Simulation summary

Calculations on NiAuMg2 (P4/mmm) (+1% biaxial strain in the (110) plane) with revPBE yield a volume per atom of 16.7 Å³/atom. Calculations on YAl3O6 (R3) with DFT (PBEsol) (remark: doubtful) yield a direction-averaged hole mass m$_{h}$ (harmonic mean) of 1.039 m_e. With PET-OMAD-S (machine-learned potential), we obtain for orthorhombic O$_{9}$Sn$_{2}$Sr$_{3}$Zr (Cmmm) ((010)-plane biaxial strain: -2%) a volume per atom of 13.3 Å³/atom. Calculations on hexagonal CSn (P6$_{3}$mc) with HSE06@PBE yield a theoretical band gap of 1.69 eV. Calculations on hexagonal AgB$_{2}$Mg (P$\bar{6}$m2) (under 6 GPa) with PBE+D3(BJ) yield a N(E) within ~0.2 eV of E$_{F}$ of 0.287 states/eV per atom and an average Fermi velocity of 7.806 10⁵ m/s. Calculations on rhombohedral AgCu$_{3}$O$_{2}$ (R$\bar{3}$m) with r2SCAN+rVV10 yield a formation energy from the elements of -0.43 eV atom⁻¹. Calculations on tetragonal ordered Rb$_{0.6}$Na$_{0.4}$Br (I4/mmm) with PBE+D3(BJ) yield a direction-averaged hole mass m$_{h}$ (harmonic mean) of 1.542 m_e. With DFT (PBEsol), we obtain for cubic LiMgSn (F$\bar{4}$3m) (uniaxial strain ε = +1% along [111]) a cell parameter a of 6.354 Å, a crystallographic density D$_{x}$ of 3.884 g/cm^3, an average nearest-neighbor distance of 2.748 Å, a minimum first-shell coordination distance d$_{min}$ of Li of 2.747 Å, a largest Li–ligand distance in the first coordination shell of 2.763 Å and an average transverse strain of -0.255 %.